Simulation summary

Task: estimate the r2SCAN+U result for MnB$_{2}$O$_{4}$ (space group I422).
Answer: energy of formation -2.4 eV per atom

Q: What does r2SCAN+U give for Cs12Cr5O16F7 (space group C2)?
A: The density is 4.22 g/cm³ and the energy above competing phases is 28 meV/atom.

Q: What does DFT-r2SCAN give for GaRh$_{2}$YB (space group Cmcm)?
A: The energy of formation is -0.8 eV per atom.

Q: What does r2SCAN0 give for cubic calcium hexafluorozirconate?
A: The theoretical band gap is 10.7 eV.

Q: What does DFT-r2SCAN give for PtNaAs (space group I4$_{1}$md)?
A: The energy of formation is -0.5 eV per atom.

Task: estimate the DFT-PBE result for Al$_{4}$ScU (space group F$\bar{4}$3m).
Answer: net moment 0.0 μB per atom

Q: What does DFT-r2SCAN give for Sc$_{2}$CaSi$_{2}$ (space group I4/mmm)?
A: The net moment is 0.0 μB per atom.

Task: estimate the r2SCANh result for Cd$_{2}$MgTeO$_{6}$ (space group R3).
Answer: volume 12 Å³ per atom

Q: What does DFT-HSE06 give for Pb$_{2}$K$_{2}$Se$_{3}$ (space group I2$_{1}$3)?
A: The theoretical band gap is 1.6 eV.

Q: What does r2SCAN+U give for LuCoF6 (space group P-1)?
A: The largest atomic moment is 3.18 μB, the magnetisation is 0.00 T and the lead of parallel spins over the best other order is -3 meV per magnetic atom.

Task: estimate the DFT-r2SCAN result for Li4ScCoSn2 (space group R3m).
Answer: largest atomic moment 1.71 μB, magnetisation 0.00 T, size of the spin polarisation at Fermi level 0.0 % and lead of parallel spins over the best other order -3 meV per magnetic atom

Q: What does r2SCAN+rVV10 give for GaSn2Cl5 (space group I4/mcm)?
A: The volume is 26 Å³ per atom.